First-principles data

## ZnTe in P42/mnm
r²SCAN+rVV10 shifted to the HSE06 gap results
refractive index at long wavelengths: 2.66
electronic permittivity: 7.09
refractive index at 589 nm: 2.92
birefringence at long wavelengths: 0.009
birefringence at 589 nm: 0.036
onset of direct absorption at 1 per μm: 2.46 eV
measured: ZnTe (F-43m): refractive index 2.79 (at 1064 nm); ZnTe (sphalerite, F-43m): electronic permittivity 7.28

## CaLa2Cu4Si4 in Immm
r²SCAN results
energy of formation: -0.58 eV per atom

## monoclinic Tb2Li3SbS6 in C2/m
r²SCAN results
mean electron mass: 0.63 electron masses

## monoclinic BiIr2Zr2As in Pm
r²SCAN results
electron density of states mass: 0.098 m_e
effective density of conduction states at 300 K: 7.7e+17 per cm³
distance to the next conduction band: 1.12 eV
hole mass: 0.55 m_e
hole density of states mass: 1.2 m_e
effective density of valence states at 300 K: 3.4e+19 per cm³

## Ti2MnCo5B2 in P4/mbm
r²SCAN results
site moments (Ti): -0.26 μB
site moments (Mn): 3.32 μB

## SrCaSn2O6 in Pmc21
r²SCAN results
mean Bader charge (Sr): 1.61 e
mean Bader charge (Ca): 1.62 e
mean Bader charge (Sn): 2.57 e
mean Bader charge (O): -1.40 e

## cubic ThRb2TeO6 in Fm-3m
r²SCAN results
distance to the next valence band: 0.00 eV

## Rb2IBr8 in P-1
r²SCAN+rVV10 results
energy of formation: -0.71 eV per atom